Calculated properties

PBEsol ΔSCF on r2SCAN+rVV10 geometries run on clean C54-TiSi2(001) slab, surface Ti atom (bonded to H and 8 Si, and to C and In of the adsorbate; level with the adsorbate-free surface's top heavy atom) beside reacted InMe3 (split into C2H6In (on Si and Ti) and CH3 (on Si)), coverage = 0.64/nm2 (remark: its lab check passed, but had no case like this; the thin slab distorts; the surface is metastable, as it has a lower form; other products may be lower) finished: titanium 2p3/2 core-electron binding energy shift (ΔCEBE) from the same level in the substrate = 0.64 eV